{"formula": "gaseous CaBr⁺", "case": "singlet, cation of: calcium monobromide", "xc": "ωB97X-D3(BJ)", "zero-point vibrational energy (ZPVE) [eV]": 0.023, "harmonic wavenumber (ω_e) [cm⁻¹]": 376}
{"formula": "electron-induced fragmentation of a free Mo(OH) molecule into a singly charged molybdenum cation, neutral OH and 2 outgoing electrons", "xc": "B2GP-PLYP-D3(BJ)//ωB97X-D3(BJ)", "remark": "not checked against measurements", "thermodynamic threshold (T = 0 K) [eV]": 10.62}
{"formula": "uncovered W(110) vs. NH₂/NH-terminated amorphous Si₃N₄ (4.3 and 4.3 per nm² respectively)", "case": "initial uptake of bis(tert-butylimido)bis(dimethylamido)molybdenum after the inhibitor acetic acid (100 Pa; a layer with a one-molecule gap in each cell wherever it stays), under 10 Pa of precursor", "xc": "transition-state theory on r2SCAN+rVV10 (no better than guessing on published processes)", "remark": "this method missed its lab check on sticking probabilities; first steps on ideal surfaces, not a film's selectivity; one patch of a glass that a learned potential made; the slab has a lower form; this approach missed its lab check on selectivity; uptake on Si3N4 is rough; uptake on W(110) is rough", "decadic logarithm of the uptake rate ratio r(W(110))/r(Si₃N₄) at 150 °C": -37.3, "decadic logarithm of the uptake rate ratio r(W(110))/r(Si₃N₄) at 250 °C": -30.2, "decadic logarithm of the uptake rate ratio r(W(110))/r(Si₃N₄) at 350 °C": -25.3}
{"formula": "an N vacancy near the interface of Si3N4 on the polar faces of GaN", "case": "3.4 Å into the amorphous Si3N4 from interface 1, the Ga face, (0001), of GaN against Si3N4, total charge +2, reaction: H in the N vacancy → the vacancy + H on a nearby anion", "xc": "r2SCAN + transition-state theory with a kT/h prefactor", "remark": "one path at one site in one model; the reactants have a lower arrangement; not checked against measurements", "base-10 logarithm of the zero-point-corrected forward rate in s⁻¹ at 125 °C": -5.2, "base-10 logarithm of the zero-point-corrected forward rate in s⁻¹ at 400 °C": 2.4}
{"formula": "the gas-phase dissociative ionization e⁻ + WF5(NHtBu) → WF4(NHtBu) + F⁺ + 2 e⁻", "xc": "ωB97M-V//ωB97X-D3(BJ)", "remark": "not checked against measurements", "thermodynamic threshold (T = 0 K) [eV]": 21.69}
{"formula": "one Re atom on free-standing graphene with a six-atom hole (one ring) whose 6 rim atoms are replaced by N", "case": "where it lands", "xc": "r2SCAN+rVV10", "remark": "this method missed its lab check", "distance from the sheet's mid-plane [angstrom]": 0.00}
{"formula": "bare (111) face of platinum", "case": "reaction HfCl4 → HfCl3* + Cl* at a full inhibitor layer of ethanol (bound by EtOH → C2H5O* + ½ H2; 4.2 per nm²), less one molecule per cell,, in-plane cell area 1.67 nm²", "xc": "rev-vdW-DF2//r2SCAN+rVV10", "remark": "not checked against measurements; a lower path may exist; from a constrained structure, not a true saddle; the inhibitors move aside, over an unknown barrier", "TS energy relative to separated reactants [eV]": -0.72, "barrier height measured from the adsorbed state [eV]": 0.72, "transition-state energy difference between the inhibited and uninhibited surfaces (inhibited − uninhibited, each at its best site) [eV]": 0.49}
{"formula": "F on O's site in amorphous InGaZnO4 (cooled at 3 K/ps)", "case": "at an O site originally bonded to Zn at 1.97 Å, In at 2.10 Å, In at 2.27 Å, In at 2.45 Å, Fermi level at the conduction band minimum, against ½F2 and ½O2", "xc": "DD-PBE0", "remark": "a learned potential made the glass; not checked against measurements; one site in one model", "formation energy at charge +1 [eV]": -0.90}
{"formula": "zinc-blende GaP", "sg": "F-43m, #216", "case": "molybdenum substitutional on gallium (Mo_{Ga}), 1 × 10^20 defects per cm^3, each with charge +1 and 2 unpaired electrons, no phonon scattering by free carriers", "xc": "HSE06 (partly with r2SCAN force constants) + T-matrix and Boltzmann transport", "remark": "the same calculation in r2SCAN missed its lab check on dopants that give free carriers; the defect's scattering is probably a little low; leaves out scattering by the defect's spin or reorientation; from a small supercell, whose images affect the defect strongly", "mean defect-induced phonon scattering rate at 0.5 THz [ns⁻¹]": 0.0074, "mean defect-induced phonon scattering rate at 1 THz [ns⁻¹]": 0.13, "mean defect-induced phonon scattering rate at 1.5 THz [ns⁻¹]": 0.84, "mean defect-induced phonon scattering rate at 2 THz [ns⁻¹]": 3.8, "mean defect-induced phonon scattering rate at 3 THz [ns⁻¹]": 45}
{"formula": "the reaction AlCl* + H* → Al* + HCl* on Mo(321)", "xc": "r2SCAN+rVV10//rev-vdW-DF2", "remark": "the same calculation in rev-vdW-DF2 missed its lab check; no saddle, and the path may rise further; the top lies below the separated reactants or products", "energy of the highest point on the proposed path relative to the reactants adsorbed separately [eV]": 2.09}
{"formula": "a-HfO₂ with OH coverage of 6.7 nm⁻²", "case": "Mo atom (bonded to 2 O and 2 Cl, and to 2 O of the surface) of intact adsorbed MoO2Cl2, adsorbed at a surface density of 0.84 × 10¹⁴ per cm²", "xc": "HSE06 ΔSCF on r2SCAN+rVV10 geometries", "remark": "its lab check passed, but had no case like this; one small patch, and a learned potential made the glass; its calibration, in a metal, may not carry over; less sure, as electrons probably drifted into a level that the hole pulls down; functionals disagree widely; less sure for a transition metal in a compound", "BE(Mo 3d5/2) relative to E_vac of the surface prior to adsorption (single-line experimental calibration) [eV]": 238.20}
{"formula": "polar orthorhombic (Pca21) ZrO2 with Y on 12.5% of the cation sites and F on 6.25% of the anion sites", "case": "stress-free, one quasi-random Zr28Y4O60F4 cell, uniform polarization reversal with the polar and spacer layers swapping roles", "xc": "HSE06 on r2SCAN+rVV10 geometries", "computed bandgap (at the transition state) [eV]": 5.5}